DFT results

1. bare W(110), surface W atom (bonded to 10 W, and to Si of the adsorbate; level with the adsorbate-free surface's top heavy atom) beside reacted SiMe2(NMe2)2 (split into C5H15N2Si (on W) and CH3 (on W)), coverage 0.88 per nm²: RPBE ΔSCF on r2SCAN+rVV10 geometries (remark: its lab check passed, but had no case like this; other products may be lower) Fermi-referenced W 4f7/2 XPS binding energy calibrated to a single measured peak 30.96 eV, W 4f7/2 binding energy shift relative to the substrate peak -0.43 eV